Computed values

MgZn2N2 (P-3m1), +2% biaxial strain in the (0001) plane by r2SCAN → length of lattice vector a 3.377 Å, lattice constant c 5.627 Å, theoretical density 5.470 g/cc, mean NN distance 2.111 Å, minimum first-shell coordination distance d<sub>min</sub> of Zn 2.049 Å, longest Zn bond length in the first coordination shell 2.049 Å
Pb<sub>2</sub>Sn<sub>3</sub>HgSe<sub>6</sub> (Cm), at the lattice parameters of Pb<sub>2</sub>Sn<sub>3</sub>HgS<sub>6</sub> by SevenNet-l3i5 (machine-learned potential) → softest optical mode frequency at q = 0 (negative if unstable) 25.61 cm-1
ZrPtNiZn (I-4m2) by optB88-vdW → average DOS within approximately ±0.2 eV of the Fermi level 0.644 states/eV per atom, ⟨v<sub>F</sub>⟩ 4.557 10⁵ m/s
copper(I) nitride (Pm-3m), uniaxial [111] strain of +1.5% by r2SCAN+rVV10 → strain-induced change in total energy 0.529 meV atom⁻¹, uniaxial tensile stress (negative in compression) 0.853 GPa
La<sub>2</sub>YSc (Pmmm) by MS0 (remark: doubtful: it relaxed to a cell whose proportions differ from the given one's by over 8%) → cell volume per atom 32.5 Å³ per atom
MoCu<sub>2</sub> (P6/mmm) by HSE06 → calculated energy gap 0.00 eV
W2OF8 (C2/m), +3.6% biaxial strain in the (001) plane, other dimensions held by HSE06 → calculated lowest direct bandgap 1.203 eV
In4NAs3 (P3m1), at 3 GPa by HSE06 → calculated energy gap 0.00 eV
ZrSi2-type hafnium digermanide, +2% axial strain along [001] at fixed cross-section by HSE03+SOC → average DOS within approximately ±0.2 eV of the Fermi level 0.273 states/eV per atom
ZrVNiSi3 (Amm2) by MACE-MPA-0 (machine-learned potential) → incompressibility 132 GPa
Sn<sub>3</sub>GeO<sub>8</sub> (R-3) by r2SCAN → cell volume per atom 10.4 Å³ per atom
Li2ThSnSe4 (P2/m), -1% biaxial strain in the (001) plane by PBEsol → strain-induced change in total energy 1.112 meV atom⁻¹, average in-plane stress (tensile positive) -0.751 GPa
Zn<sub>4</sub>CdS<sub>3</sub>Se<sub>2</sub> (I4mm) by vdW-DF-cx → formation energy from the elements -0.65 eV/atom
YPd<sub>2</sub>Al (P6<sub>3</sub>/mmc) by OFR2 → cell volume per atom 18.3 Å³ per atom
PbGe<sub>5</sub> (P-4m2) by HSE06 → softest optical mode frequency at q = 0 (negative if unstable) 29.32 cm-1
RbNaZn<sub>2</sub>As<sub>2</sub> (P-3m1) by PBEsol → c<sub>13</sub> 11.43 GPa, c<sub>33</sub> 36.93 GPa, c<sub>44</sub> 15.72 GPa, Poisson's ratio (Hill) 0.220, v<sub>L</sub> (polycrystal) 3.959 km s⁻¹, v<sub>t</sub> (polycrystal) 2.372 km s⁻¹